When ordered In₀.₇₅Al₀.₂₅As (Pmm2, No. 25) is calculated with PBEsol, the mean atomic volume is 26.7 Å³/atom.